Formula, Functional, Remark, Result
"P-4m2 AlInP2 (112) [zincblende (110)]/I-42d CuInSe2 (110), lattice match 2", r2SCAN+rVV10 with HSE06 band edges, -, valence band lineup (AlInP2 measured from CuInSe2) -0.434 eV; conduction band lineup (AlInP2 measured from CuInSe2) 1.01 eV
I41/amd WB (001) on top of P6/mmm LaZn5 (10-10), r2SCAN+rVV10, -, W_sep 2.82 J m-2; shortest interatomic distance across the interface 2.31 Å; ΔΦ (WB relative to LaZn5) 1.56 eV
F-43m CdTe (100) on top of I4/mmm CaO2 (001), r2SCAN+rVV10, -, W_sep 0.386 J m-2; shortest interatomic distance across the interface 2.43 Å; interface dipole 0.579 eV
P42/mnm MgF2 (110) on top of F-43m CdTe (110), r2SCAN+rVV10, -, W_sep 0.545 J m-2; shortest interatomic distance across the interface 2.39 Å; interface dipole 0.400 eV
P63/mmc V2AlC (0001) contact on P63mc PbI2 (0001) [4H polytype], r2SCAN+rVV10 with HSE06 band edges, this method failed a lab check: a barrier's change between two metals on one substrate, electron barrier height 0.495 eV; hole barrier height 1.70 eV
R-3 ZnGeO3 (0001)/R-3c Ga2O3 (0001), r2SCAN+rVV10 with HSE06 band edges, -, valence band lineup (ZnGeO3 measured from Ga2O3) -0.370 eV; conduction band lineup (ZnGeO3 measured from Ga2O3) -0.542 eV
1L-SrFI/1L-PtTeS, r2SCAN+rVV10 with HSE06 band edges, -, conduction band lineup (SrFI measured from PtTeS) 3.42 eV
Al0.4375Ga0.5625N/AlN grown on GaN(0001), HSE06+SOC, this method failed a lab check: barrier for holes, valence band lineup (Al0.4375Ga0.5625N measured from AlN) 0.214 eV
Pm-3m CoAl(110) on P-4m2 AlGaAs2(100) [zincblende (110)], r2SCAN+rVV10, -, shortest interatomic distance across the interface 2.28 Å; interface dipole 0.655 eV
Pm-3m ScPt(111) on I4/mmm TaNi2(110), r2SCAN+rVV10, -, W_sep 3.63 J m-2; shortest interatomic distance across the interface 2.49 Å; ΔΦ (ScPt relative to TaNi2) -0.522 eV
GaAs/Si0.09375Ge0.90625 grown on GaAs(110), HSE06+SOC, this method failed a lab check: barrier for electrons, conduction band lineup (Si0.09375Ge0.90625 measured from GaAs) -0.0259 eV
I4/mmm In (101) on top of P63/mmc SrCuAs (0001), r2SCAN+rVV10, -, shortest interatomic distance across the interface 2.68 Å; interface dipole 1.85 eV